How well do first-principles methods describe K2Pd(NO3)4 (P21/c)?

Density. Calculations give 2.57 g/cm³ with r²SCAN. Measurements give 2.479 g/cm³ (single crystal, X-ray density from cell, X-ray diffraction).